DFT results

Formula & Symmetry & Method & Remark & Formation energy [eV per atom] & expt. \\
\hline
La2Y2Pt2O & I4/mmm & LAK & doubtful: it includes the strain energy of another functional's geometry & -1.74 & - \\
ScAgGaSn & Pmmm & PET-OMat-S (machine-learned potential) & - & -0.40 & - \\
ScRh2Cu & P4/mmm & HSE06 & - & -0.65 & - \\
ordered Na0.8K0.2H & R-3m & LDA & doubtful: it includes the strain energy of another functional's geometry & -0.29 & - \\
fluorite-type plumbic oxide & - & LDA & - & -1.09 & PbO2 (tetragonal, P42/mnm): formation enthalpy -277 kJ/mol, or -0.957 eV/atom \\
Ca3LaPd2Zn4 & C2 & PET-OMAD-S (machine-learned potential) & - & -0.46 & - \\
La2AuCuGe2 & P3m1 & PET-OMAD-S (machine-learned potential) & - & -0.80 & - \\
AgHg2ScSe3S & Cm & PET-OMat-S+D3(BJ) (machine-learned potential) & - & -0.55 & - \\
AlBN2 & P-4m2 & PBEsol & - & -1.09 & - \\
PbSnSe2 & P4/mmm & SevenNet-l3i5 (machine-learned potential) & - & -0.50 & - \\
Cu6AuAl & P-6m2 & LDA & doubtful: it includes the strain energy of another functional's geometry & -0.10 & - \\
Hf4GeC2S & P-6m2 & r2SCAN+rVV10 & - & -1.27 & - \\
Pt2Ni2Cu3Ru & Fmmm & r²SCAN & - & 0.03 & - \\
YIn3Sc4Te4 & I4mm & TM & - & -0.51 & - \\
LaAgAu2 & I4/mmm & r2SCAN+SOC & - & -0.61 & - \\
Ta4C2SiGe & P-6m2 & rSCAN & - & -0.59 & - \\
Cd4HgSTe4 & R3m & HSE06 & doubtful: it includes the strain energy of another functional's geometry & -0.54 & - \\
ordered Al0.5In0.5Pt & Cmcm & SevenNet-0 (machine-learned potential) & - & -0.72 & - \\
Ni2CuAl5 & Pm & SCAN & doubtful: it includes the strain energy of another functional's geometry & -0.37 & - \\
TbSCl & P4/nmm & PBEsol & - & -2.06 & - \\
Cs2CdMgI2Br4 & I4/mmm & r²SCAN & - & -1.65 & - \\
YPdZn4 & R3m & SevenNet-l3i5 (machine-learned potential) & - & -0.46 & - \\
TiNb5N6 & R32 & HSE06 & doubtful: it includes the strain energy of another functional's geometry & -1.31 & - \\
K2Cu2SeS & C2/m & r2SCAN+D4 & - & -0.81 & - \\
Ca2RhPdGa & Imm2 & GAM & - & -0.47 & - \\
TaIr2Cu & I4/mmm & revTPSS & doubtful: it includes the strain energy of another functional's geometry & -0.42 & - \\
ZrWC & P-62m & SCAN+rVV10 & - & 0.09 & - \\
In2B3P5 & Imm2 & r²SCAN & - & -0.13 & - \\
YNaO2 & C2/m & r²SCAN & - & -3.05 & - \\
Ti3Bi & Pm-3n & WC & - & -0.15 & - \\
Ba2HfSe4 & I4/mmm & r²SCAN & - & -2.04 & - \\
BeZnSi2Sb3P & P1 & HSE06 & doubtful: it includes the strain energy of another functional's geometry & -0.07 & - \\